crystal & space group & system & functional & area fraction of {010} facets in the Wulff shape [%] \\
\hline
Y$_2$ZrN & Immm, No. 71 & face: (0 1 0) & r²SCAN & 13 \\